Simulation summary

With r2SCAN, we obtain for TiNbAl6 [Cmmm] a ρ(300 K) of 15.0 μΩ·cm.

With PBEsol, we obtain for CuBa2 [P-3m1] a ρ(300 K) of 43.5 μΩ·cm.

Calculations on CdNi6Ta [P4/mmm] with PBEsol yield a ρ(300 K) of 17.5 μΩ·cm.

Calculations on SnLu3C [Pm-3m] with r2SCAN yield a ρ(300 K) of 29.5 μΩ·cm.

With r2SCAN, we obtain for Pd2HfSi [P63/mmc] (constrained to the HfPd2Al lattice) a ρ(300 K) of 45.1 μΩ·cm.

With r2SCAN, we obtain for HfMoN2 [Pmma] a ρ(300 K) of 30.0 μΩ·cm.

Calculations on W4TaNb [Cmmm] with PBEsol yield a ρ(300 K) of 3.6 μΩ·cm.

With PBEsol, we obtain for Nb7Ta [I4/mmm] a ρ(300 K) of 19.2 μΩ·cm.

Calculations on bcc K ((001)-plane biaxial strain: +2%, cell clamped out of plane) with PBEsol yield a ρ(300 K) of 7.5 μΩ·cm. In the lab, unstrained K (Im-3m) shows a resistivity of 6.15 μΩ cm (273 K).

Calculations on Al4Ni2ScLa [Amm2] with PBEsol yield a ρ(300 K) of 70.6 μΩ·cm.

With r2SCAN, we obtain for BaN2 [I4/mmm] a ρ(300 K) of 15.7 μΩ·cm.

Calculations on Al4Ta2Sc [I4/mmm] with r2SCAN yield a ρ(300 K) of 19.9 μΩ·cm.